LAK on r²SCAN geometries gives an O atom (bonded to 3 Ga at 1.83 to 1.88 Å) in amorphous In-Ga oxide (In:Ga = 1:5) (defect-free, quenched sample 3) (remark: such values missed their lab check; a learned potential made the glass) a ¹⁷O quadrupole coupling C_Q (eQV_zz/h) of 5.50 MHz.
HSE06 ΔSCF on r²SCAN+rVV10 geometries gives a C atom (bonded to 3 H and N; one of 2 alike) of intact adsorbed SiMe3(NMe2) on clean (0001) surface of hexagonal La2O3 (coverage 0.83 per nm²) (remark: its lab check passed, but had no case like this; a little less sure, as it converged slowly) a binding energy E_b of the carbon 1s level with respect to the vacuum level of the surface without adsorbates (calibrated to one measured line) of 290.52 eV.
LAK on r²SCAN geometries gives an O atom (bonded to 3 Ga and 1 Zn; to 2 Ga and 2 Zn without the defect; 3.26 Å from the defect) at interstitial H (charge -1; as a hydroxyl; nearest metals Ga at 2.3 Å, Ga at 2.4 Å, Ga at 2.4 Å, Zn at 2.7 Å and Ga at 3.1 Å) in amorphous Ga-Zn-O with Ga:Zn = 5:1 (remark: such values missed their lab check; a learned potential made the glass; metals trap two of the electrons; includes a lasting rearrangement of the glass) a ¹⁷O quadrupole coupling C_Q (eQV_zz/h) of -3.53 MHz.
rev-vdW-DF2 gives the reaction Ir(EtCp)(cod)* → Ir(cod)* + (EtCp)* on Ir(211) precovered with 7.7 NH per nm² (1.82 nm² cell, cod: 1,5-cyclooctadiene) (remark: the saddle has no imaginary mode on a rigid slab; DFT didn't follow the whole path) an Ir-C bond length in the transition state (breaking bond) of 2.51 Å, a total net Bader charge of the adsorbed species in the TS geometry of 0.05 e and a ΔZPE‡ (forward) of -0.07 eV.
r2SCAN predicts that a Zn atom (bonded to 4 O; 3.09 Å from the defect) at an O vacancy holding one H (charge -1; as H on metal; the missing O was bonded to 2 Ga and 2 Zn; nearest metals Ga at 1.8 Å, Zn at 2.2 Å, Ga at 2.4 Å, Zn at 3.3 Å and Ga at 3.6 Å) in amorphous In-Ga-Zn-O (In:Ga:Zn = 1:3:2) (remark: such values missed their lab check; a learned potential made the glass; metals trap two of the electrons, and in HSE06 such forms are almost never as stable as charge +1) has a C_Q(⁶⁷Zn) of 22.1 MHz and an asymmetry parameter of the nuclear quadrupole interaction of 0.63.
LAK on r²SCAN geometries predicts that GaP (F-43m) with O on 6.25% of the P sites (1.5×10²¹ cm⁻³) (periodic array of neutral dopants, at the undoped r2SCAN lattice, no spin-orbit coupling) (remark: not checked against measurements) has a VBM shift upon doping, with host-core alignment of -0.140 eV, a spectral weight P_Km(k) of the valence band edge state of 88 %, a projection of the VBM state onto O of 1.9 %, a shift of the conduction band minimum on doping, referenced to the host atomic cores of 0.102 eV, a retained spectral weight at the conduction band minimum (CBM) of 86 % and an O share of the CB edge of 0.2 %.
r2SCAN predicts that an O atom (bonded to 3 Ga; 3.85 Å from the defect) at interstitial H (charge -1; as H on metal; nearest metals Ga at 1.7 Å, In at 2.1 Å, Ga at 2.5 Å, Ga at 3.1 Å and Ga at 3.4 Å) in amorphous In-Ga-O with In:Ga = 1:2 (remark: such values missed their lab check; a learned potential made the glass; usually not the lowest form at this charge) has a ¹⁷O quadrupole coupling C_Q (eQV_zz/h) of 5.92 MHz and an asymmetry parameter of the nuclear quadrupole interaction of 0.21.
PBEsol ΔSCF on r²SCAN+rVV10 geometries gives an O atom (in CO2; bonded to C, and to 3 Ti of the surface) of reacted CO2 (turned into CHNO2 (with NH from the slab, on Ti)) on fully NH-covered TiN(111), with NH on the N sites that continue the bulk lattice (coverage 1.08 per nm²) (remark: not checked against measurements; an idealized termination; other products may be lower) a ΔBE(O 1s) vs. O bonded to C in CO2(g) (adsorbate-free surface work function Φ added) of -7.20 eV.
r²SCAN+rVV10 predicts that (Ga, P) co-doped TiO2 in the α-PbO2 structure (1 Ga and 1 P on Ti sites per 8 f.u.) (lowest arrangement found, stress-free, space group C2) (remark: not checked against measurements; the α-PbO2-type cell's phonons weren't tested) has a shortest crystallographic axis length of 4.465 Å, a median cell edge length of 4.814 Å, a max(a, b, c) of 5.418 Å, a V/f.u. of 29.11 Å^3 and a maximum atomic displacement from ideal positions of 0.23 Å.
r²SCAN molecular dynamics gives the recoil ejection of Si from the surface of bare (0001) surface of β-Si3N4 in a reconstructed form (kick 25° from the outward normal at a random open azimuth to the Si atom, which has 3 Si-N bonds to the surface and lies 0.66 Å below the highest atom, 1.50 nm² cell at 0 K, one trajectory after a recoil of 19.74 eV, the departing fragment being the kicked atoms with any ligands that hung on them, less any that have broken away) a normal kinetic energy of the departing fragment at 44.63 fs of 2.77 eV, a normal kinetic energy of the departing fragment at 58.71 fs of 0.65 eV, a normal kinetic energy of the departing fragment at 76.83 fs of 2.73 eV and a normal kinetic energy of the departing fragment at 93.91 fs of 0.38 eV.
r2SCAN gives an atom of nickel in place of silicon at the coherent boundary between the (001) face of C54 TiSi2 and the O-terminated (0001) face of α-quartz SiO2 (substituting on the most compressed Si site, one solute atom per 0.59 nm², matched at 1:1 surface cells, rotated by 0.1°, SiO2 strained by -2.9% and -3.4%, with a the shortest axis and c the longest) (remark: not checked against measurements; an idealized interface, with no sites tried inside the SiO2) a segregation energy relative to a substitutional site in bulk TiSi2 (negative = favorable segregation) of -1.35 eV.
HISS gives a Ga dangling bond (backed by two As and one O) with added OH near the interface of Al2O3 on Ga-terminated GaAs(001) (0.5 Å into the GaAs from interface 2, the lower cation-terminated (001) face of GaAs against Al2O3) (remark: one site in one model; the site was built around H, so may be tight; a lower structure may be missing; not checked against measurements) a passivation ΔE referenced to molecular O2 and H2, midgap Fermi level of GaAs, negative if exothermic of -3.83 eV and a reaction energy of passivation by H2O with 1/2 H2 released (negative if exothermic), E_F at mid-gap of GaAs of -1.08 eV.
HSE06-D3(BJ)//r²SCAN+rVV10 gives the etch step (*Ge)SiCl3 + Cl(g) → *Ge• + SiCl4(g) (Cl• breaking the last Si-Ge back bond, from the Si side; once the site has reacted with 2 Cl2) on Cl-terminated Si0.5Ge0.5(100)-(2×1) surface with one Cl per dimer atom (at a site where one Si atom starts bonded to Cl at 2.07, Cl at 2.07, Cl at 2.09, Cl at 2.68, Ge at 2.55 Å, 1.22 nm² cell) (remark: not checked against measurements; includes the strain of a crowded layer; one random arrangement of the alloy; other bonds change too; without the halogen atom's spin-orbit coupling) a reaction energy ΔE = E(separated products) − E(separated reactants) of -4.13 eV and an energy change from the separated reactants to the products as adsorbed, desorption not included of -4.53 eV.
r²SCAN+rVV10 predicts that the reaction HF(g) → HF(surface, split or whole) on rearranged form of hydroxylated tetragonal SrTiO3(001), SrO-ended, with OH that bridge two Sr and lattice OH, after adsorbing 0.8 HF per nm² (1.21 nm² cell) (remark: not checked against measurements; a rebuilt layer, which a real surface needn't reach) has a mean energy of reaction for building up this coverage from zero of -1.78 eV.
r²SCAN-D4/SMD//B3LYP-D4 gives the wet-etch step in which HCl in water breaks the Y-O bond of the Y2O3 cluster model Y(OH)2(H2O)-OY(OH)2(H2O) (3 further explicit waters, etchant at 1 mol/L, its parts already together, a path on which the metal first binds the new group) (remark: this method missed its lab check; includes the metal's uptake of water; the metal may hold too few waters; forms with a further bridge, which can be much lower, were left out) a ΔG(isolated reactants → transition state 2) for cleavage of the Y–O bond at 25 °C of -91.6 kJ/mol and a Gibbs free energy of the product complex relative to the separated reactants at 25 °C of -107.7 kJ/mol.
r2SCAN gives an O atom (neighbours Ga at 1.85 Å (which has 4 O), Ga at 1.88 Å (5 O), Ga at 1.93 Å (4 O); 2.61 Å from the defect) at an O vacancy (charge 0; the missing O was bonded to 2 Ga and 1 Zn; nearest metals Ga at 1.4 Å, Zn at 1.7 Å, Ga at 1.8 Å, Zn at 3.3 Å and Ga at 3.5 Å) in amorphous Ga-Zn oxide (Ga:Zn = 2:1) (remark: such values missed their lab check; a learned potential made the glass) a ¹⁷O quadrupole coupling C_Q (eQV_zz/h) of 4.95 MHz and an asymmetry parameter of the nuclear quadrupole interaction of 0.29.
ωB97X-D3(BJ) gives the protolytic elimination of HBr from ScBr2I + HI to form ScBrI2 in the gas phase a ΔS_r(T = 298 K, P = 1 bar) of -1.3 J/(mol K) and a ZPE contribution to the enthalpy of reaction of 1.4 kJ/mol.
r²SCAN on HSE06 geometries predicts that mercury replacing gallium in beta-Ga2O3 (charge 0, spin 1/2, on the Ga site with 6 O at a mean 2.00 Å, about C1 symmetry, nucleus: Ga with 6 O at 1.92 to 2.10 Å, 3.19 Å from the atom with the most spin) (remark: the isotropic part lacks core polarization; in a test radical the isotropic part was over 25% off the all-electron value) has a Fermi contact term for ⁶⁹Ga of -31.2 MHz and a ⁶⁹Ga anisotropic hyperfine parameter b (A∥ = a + 2b) of -0.19 MHz.
ωB97M-V//ωB97X-D3(BJ) predicts that the gas-phase dissociative ionization e⁻ + Nb(O)HEt2 → NbHEt2⁺ + O + 2 e⁻ (remark: not checked against measurements; unsure, as CCSD(T) disagrees) has a thermodynamic threshold energy at 0 K of 13.90 eV.
r²SCAN+rVV10 predicts that the band of the symmetric Ge-Si stretch of SiH2 bonded to two Ge (one mode per cell) at the reacting site before the step SiH2* → SiH* + H* (bridging neighbouring atoms of two dimers in one row (Ge and Ge)) on 1 ML Ge/Si(001)-2×1, otherwise clean (2.4 nm² cell) has an average length of the stretching bonds of 2.445 Å and a Cartesian force constant of the bonded pair projected onto the bond axis of 6.1 eV/Å².
r2SCAN predicts that Si on Ga's site with added H near the interface of Si3N4 on the polar faces of Al0.25Ga0.75N (3.2 Å into the Al0.25Ga0.75N from interface 1, the metal face, (0001), of Al0.25Ga0.75N against Si3N4) (remark: one site in one model; the passivant doesn't stay bonded at the defect; its depth differs with its charge; not checked against measurements) has an energy gain on capture of a free H atom (positive if bound) without change of the charge state +1 of 0.83 eV.
HSE06 predicts that C on O's site next to La on Hf's site in monoclinic HfO2 (P21/c) (charge 0, spin 1/2, on the O site with 4 Hf at a mean 2.20 Å, about C1 symmetry, nucleus: La with 6 O at 2.24 to 2.45 Å and 1 C at 2.56 Å, part of the defect, 2.56 Å from the atom with the most spin) (remark: the isotropic part lacks core polarization) has an isotropic hyperfine constant a_iso of ¹³⁹La of 5.36 MHz and a b(¹³⁹La) (A∥ = a_iso + 2b) of 18.6 MHz.
HSE06 on r²SCAN geometries predicts that a lattice Te atom given an initial recoil energy in Sb2Te3 (tetradymite structure, bonded to 6 Sb, 140-atom cell at 0 K, at r2SCAN+rVV10's lattice, kicked along [0.66 -1 0.34 -0.02], 48° from pointing at a bonded neighbour, on a line that passes 0.9 Å from the Te atom 4.2 Å ahead, one trajectory after a recoil of 15.7 eV) (remark: not checked against measurements) has a total formation energy of the relaxed residual defects of 2.98 eV.
r²SCAN+rVV10//rev-vdW-DF2 gives Al(CH3)2* + ZrF4* → Al(CH3)2F* + ZrF3* over Al-terminated ZrAl3(110) in the D0_23 structure (remark: the same calculation in rev-vdW-DF2 missed its lab check; the saddle has no imaginary mode on a rigid slab) a ΔE‡ from the separately adsorbed reactants of 0.74 eV.
PBE0-D3(BJ)//ωB97X-D3(BJ) gives the gas-phase reaction of ZrF4 with CH3CH(CH3)OH to form Zr(CH3CH(CH3)O)F3 by proton transfer and HF elimination (remark: the same calculation in ωB97M-V missed its lab check on transition metals' reaction enthalpies) a heat of reaction ΔH at 298 K of 23.6 kJ/mol.
HSE06 gives a Ga atom (bonded to 2 N at 1.94 to 1.98 Å and 1 O at 2.19 Å; 2.0 Å from the defect's centre; 0.6 Å into the GaN from the interface at the Ga face (0001) of GaN) at an N vacancy (charge 0; spin moment 1 μB; 1.3 Å into the GaN from the interface at the Ga face (0001) of GaN) in a stack of GaN with SiO2 films on its polar faces (remark: one small model of the interface; atoms move off their sites) an IAO partial charge on Ga in the ground state of 0.67 e.
r²SCAN ΔSCF gives F on O's site next to Zr on Al's site in alpha-Al2O3 (R-3c) (charge -2, atom: Al with 1 F at 1.81 Å and 5 O at 1.97 to 2.10 Å, 1.8 Å from the defect) (remark: such values missed their lab check, which had only other elements) a binding-energy shift of the Al 2p photoemission peak from its position in the defect-free material of -1.85 eV, an initial-state component of the aluminum 2p XPS chemical shift, referenced to the defect-free host of -1.12 eV and a final-state contribution to the Al 2p core-level shift relative to the perfect crystal of -0.73 eV.
PBEsol on HSE06 geometries gives a defect pair of strontium replacing zirconium and carbon replacing oxygen in baddeleyite (ZrO2) (charge +1, spin 1/2, on the O site with 3 Zr at a mean 2.09 Å, about C1 symmetry, nucleus: Zr with 6 O at 2.00 to 2.30 Å and 1 C at 2.43 Å, 2.43 Å from the atom with the most spin) (remark: this charge is never the stable one; the isotropic part is numerically unsure by about 3 MHz; the isotropic part lacks core polarization) a ⁹¹Zr isotropic hyperfine coupling constant of -25.5 MHz.
r²SCAN-D4/SMD//B3LYP-D4 with no outer waters predicts that the aqueous conversion of [Ta(C9H6NO)(OH)4] (distorted octahedral, singlet, ligand bound by 1 phenolic O and 1 ring N) to [Ta(C9H7NO)(OH)5] (octahedral, singlet, ligand bound by 1 phenolic O, protonated at ring N) (balanced by liquid water; ligand, in any protonation state: 8-hydroxyquinolinate) (remark: not checked against measurements) has a standard-state Gibbs free energy change (25 °C) of 21.4 kJ/mol.
ωB97X-D3(BJ) gives gaseous PtH3F3 (remark: a species has a lower, rearranged form) an electric dipole moment of 3.68 D.
HSE06 on r²SCAN geometries gives an O atom (bonded to 1 In and 2 Ga; 2.95 Å from the defect) at an O vacancy holding two H (charge +2; as one H on metal and a hydroxyl; the missing O was bonded to 1 In and 2 Ga; nearest metals Ga at 1.8 Å, Ga at 2.0 Å, In at 2.6 Å, In at 3.3 Å and In at 3.3 Å) in amorphous In-Ga-O with In:Ga = 2:1 (remark: such values missed their lab check; a learned potential made the glass; includes a lasting rearrangement of the glass) a ¹⁷O quadrupole coupling C_Q (eQV_zz/h) of 5.32 MHz.
harmonic transition-state theory on RPBE//rev-vdW-DF2 gives Al(iPr-amd)(C2H5)* → Al(C2H5)* + iPr-amd* on Al-terminated Ni2Al3(10-11) (iPr-amd: N,N'-diisopropylacetamidinate) a log₁₀ of the forward rate constant k_f (s⁻¹) at 200 °C of 6.0, a log₁₀ of the forward rate constant k_f (s⁻¹) at 300 °C of 7.5, a log₁₀ of the forward rate constant k_f (s⁻¹) at 400 °C of 8.6 and a common logarithm of the rate constant of the back reaction in s⁻¹ per site, at 300 °C and unit coverages of -1.7.